Computed values

We ran r2SCAN+rVV10 on CsCl4F in C2/m and found that its electron density-of-states effective mass is 8.1 m_e, its conduction band effective density of states Nc at 300 K is 5.8e+20 cm⁻³, its spacing of the two lowest CBs is 1.56 eV, its mh is 4.1 m_e, its valence-band density-of-states effective mass is 8.4 m_e and its valence-band effective DOS at 300 K is 6.1e+20 cm⁻³.
When KSeO2F in P21/m is calculated with DFT (r2SCAN), the electron density-of-states effective mass is 3.8 m_e, the conduction band effective density of states Nc at 300 K is 1.9e+20 cm⁻³, the spacing of the two lowest CBs is 0.02 eV, the mh is 3.6 m_e, the valence-band density-of-states effective mass is 5.7 m_e and the valence-band effective DOS at 300 K is 3.5e+20 cm⁻³.
We ran DFT (r2SCAN) on Ba2MgTe3O12 in R-3m and found that its electron density-of-states effective mass is 0.40 m_e, its conduction band effective density of states Nc at 300 K is 6.4e+18 cm⁻³, its spacing of the two lowest CBs is 2.73 eV, its mh is 2.9 m_e, its valence-band density-of-states effective mass is 8.5 m_e and its valence-band effective DOS at 300 K is 6.2e+20 cm⁻³.
We ran r2SCAN+rVV10 on Rb2NaLuCl6 in Fm-3m and found that its electron density-of-states effective mass is 0.53 m_e, its conduction band effective density of states Nc at 300 K is 9.8e+18 cm⁻³, its spacing of the two lowest CBs is 0.02 eV, its mh is 2.3 m_e, its valence-band density-of-states effective mass is 8.6 m_e and its valence-band effective DOS at 300 K is 6.3e+20 cm⁻³.
When AmS2O9 in P-1 is calculated with DFT (r2SCAN), the electron density-of-states effective mass is 12 m_e, the conduction band effective density of states Nc at 300 K is 1.1e+21 cm⁻³, the gap to the next-higher conduction band in the same spin channel is 0.02 eV, the separation between the spin-up and spin-down conduction band minima is 0.84 eV, the mh is 14 m_e and the valence-band density-of-states effective mass is 9.9 m_e.
When Li2ZnSiSe4 in Pc is calculated with DFT (r2SCAN), the electron density-of-states effective mass is 2.6 m_e, the conduction band effective density of states Nc at 300 K is 1.1e+20 cm⁻³, the spacing of the two lowest CBs is 0.00 eV, the mh is 1.2 m_e, the valence-band density-of-states effective mass is 1.7 m_e and the valence-band effective DOS at 300 K is 5.8e+19 cm⁻³.
We ran DFT (r2SCAN) on GaIrSe3 in Pnma and found that its electron density-of-states effective mass is 1.8 m_e, its conduction band effective density of states Nc at 300 K is 6.2e+19 cm⁻³, its spacing of the two lowest CBs is 0.00 eV, its mh is 1.0 m_e, its valence-band density-of-states effective mass is 1.5 m_e and its valence-band effective DOS at 300 K is 4.8e+19 cm⁻³.
We ran r2SCAN+rVV10 on Na2TlPuCl8 in P2/m and found that its electron density-of-states effective mass is 0.95 m_e, its conduction band effective density of states Nc at 300 K is 2.3e+19 cm⁻³, its gap to the next-higher conduction band in the same spin channel is 0.54 eV, its valence-band density-of-states effective mass is 22 m_e, its valence-band effective DOS at 300 K is 2.7e+21 cm⁻³ and its valence-band separation Ev1 − Ev2 within the VBM spin channel is 0.11 eV.
We ran r2SCAN+rVV10 on Na4P2Se6 in C2/m and found that its electron density-of-states effective mass is 0.64 m_e, its conduction band effective density of states Nc at 300 K is 1.3e+19 cm⁻³, its spacing of the two lowest CBs is 0.68 eV, its mh is 1.3 m_e, its valence-band density-of-states effective mass is 2.3 m_e and its valence-band effective DOS at 300 K is 8.6e+19 cm⁻³.
When TbCrTeO6 in P-31c is calculated with r2SCAN+U, the electron density-of-states effective mass is 0.92 m_e, the conduction band effective density of states Nc at 300 K is 2.2e+19 cm⁻³, the gap to the next-higher conduction band in the same spin channel is 0.00 eV, the mh is 4.6 m_e, the valence-band density-of-states effective mass is 5.6 m_e and the valence-band effective DOS at 300 K is 3.3e+20 cm⁻³.
When K4CdPu3O12 in Im-3m is calculated with DFT (r2SCAN), the electron density-of-states effective mass is 8.8 m_e, the conduction band effective density of states Nc at 300 K is 6.6e+20 cm⁻³, the gap to the next-higher conduction band in the same spin channel is 0.00 eV, the separation between the spin-up and spin-down conduction band minima is 1.07 eV, the mh is 1.3 m_e and the valence-band density-of-states effective mass is 1.2 m_e.
When BaAgPuTe3 in Cmcm is calculated with r2SCAN+rVV10, the electron density-of-states effective mass is 6.6 m_e, the conduction band effective density of states Nc at 300 K is 4.3e+20 cm⁻³, the gap to the next-higher conduction band in the same spin channel is 0.00 eV, the separation between the spin-up and spin-down conduction band minima is 0.80 eV, the mh is 0.63 m_e and the valence-band density-of-states effective mass is 0.40 m_e.
When TlBiMg2O6 in R3 is calculated with DFT (r2SCAN), the electron density-of-states effective mass is 0.31 m_e, the conduction band effective density of states Nc at 300 K is 4.3e+18 cm⁻³, the spacing of the two lowest CBs is 2.81 eV, the mh is 3.3 m_e, the valence-band density-of-states effective mass is 6.1 m_e and the valence-band effective DOS at 300 K is 3.7e+20 cm⁻³.
We ran r2SCAN+rVV10 on Tl2AsOF5 in I4mm and found that its electron density-of-states effective mass is 1.2 m_e, its conduction band effective density of states Nc at 300 K is 3.2e+19 cm⁻³, its spacing of the two lowest CBs is 1.03 eV, its mh is 1.5 m_e, its valence-band density-of-states effective mass is 3.1 m_e and its valence-band effective DOS at 300 K is 1.4e+20 cm⁻³.
We ran DFT (r2SCAN) on CsTlZrF6 in P312 and found that its electron density-of-states effective mass is 1.9 m_e, its conduction band effective density of states Nc at 300 K is 6.7e+19 cm⁻³, its spacing of the two lowest CBs is 0.84 eV, its mh is 11 m_e, its valence-band density-of-states effective mass is 13 m_e and its valence-band effective DOS at 300 K is 1.2e+21 cm⁻³.
We ran r2SCAN+U on Na6Co(SO4)4·4H2O in P-1 and found that its electron density-of-states effective mass is 16 m_e, its conduction band effective density of states Nc at 300 K is 1.5e+21 cm⁻³, its gap to the next-higher conduction band in the same spin channel is 0.98 eV, its separation between the spin-up and spin-down conduction band minima is 1.47 eV, its valence-band density-of-states effective mass is 20 m_e and its valence-band effective DOS at 300 K is 2.2e+21 cm⁻³.
We ran r2SCAN+rVV10 on C6H6BrNO2 in P21/c and found that its electron density-of-states effective mass is 7.7 m_e, its conduction band effective density of states Nc at 300 K is 5.4e+20 cm⁻³, its spacing of the two lowest CBs is 0.00 eV, its mh is 33 m_e, its valence-band density-of-states effective mass is 22 m_e and its valence-band effective DOS at 300 K is 2.5e+21 cm⁻³.
When TiNbO4 in Cm is calculated with r2SCAN+U, the electron density-of-states effective mass is 3.8 m_e, the conduction band effective density of states Nc at 300 K is 1.8e+20 cm⁻³, the gap to the next-higher conduction band in the same spin channel is 0.12 eV, the mh is 2.0 m_e, the valence-band density-of-states effective mass is 3.6 m_e and the valence-band effective DOS at 300 K is 1.7e+20 cm⁻³.
When β-NaAlO2 is calculated with DFT (r2SCAN), the electron density-of-states effective mass is 0.44 m_e, the conduction band effective density of states Nc at 300 K is 7.2e+18 cm⁻³, the spacing of the two lowest CBs is 3.28 eV, the mh is 4.6 m_e, the valence-band density-of-states effective mass is 9.2 m_e and the valence-band effective DOS at 300 K is 6.9e+20 cm⁻³.
When BaMoOF4 in Pbcm is calculated with r2SCAN+U, the electron density-of-states effective mass is 4.8 m_e, the conduction band effective density of states Nc at 300 K is 2.6e+20 cm⁻³, the gap to the next-higher conduction band in the same spin channel is 0.00 eV, the separation between the spin-up and spin-down conduction band minima is 1.28 eV, the mh is 11 m_e and the valence-band density-of-states effective mass is 6.8 m_e.
When Ba2MgSeO6 in Fm-3m is calculated with DFT (r2SCAN), the electron density-of-states effective mass is 0.34 m_e, the conduction band effective density of states Nc at 300 K is 5e+18 cm⁻³, the spacing of the two lowest CBs is 4.25 eV, the mh is 2.2 m_e, the valence-band density-of-states effective mass is 7.4 m_e and the valence-band effective DOS at 300 K is 5e+20 cm⁻³.
When K2LaCl5 in Pnma is calculated with r2SCAN+rVV10, the electron density-of-states effective mass is 32 m_e, the conduction band effective density of states Nc at 300 K is 4.5e+21 cm⁻³, the spacing of the two lowest CBs is 0.00 eV, the mh is 4.1 m_e, the valence-band density-of-states effective mass is 7.5 m_e and the valence-band effective DOS at 300 K is 5.1e+20 cm⁻³.
We ran DFT (r2SCAN) on Cu3MoO5(SO4) in Pnma and found that its electron density-of-states effective mass is 7.4 m_e, its conduction band effective density of states Nc at 300 K is 5e+20 cm⁻³, its gap to the next-higher conduction band in the same spin channel is 0.00 eV, its mh is 3.1 m_e, its valence-band density-of-states effective mass is 6.3 m_e and its valence-band effective DOS at 300 K is 4e+20 cm⁻³.
When Ba4PdP2 in I-42d is calculated with r2SCAN+rVV10, the electron density-of-states effective mass is 1.1 m_e, the conduction band effective density of states Nc at 300 K is 2.8e+19 cm⁻³, the spacing of the two lowest CBs is 0.68 eV, the mh is 0.34 m_e, the valence-band density-of-states effective mass is 0.65 m_e and the valence-band effective DOS at 300 K is 1.3e+19 cm⁻³.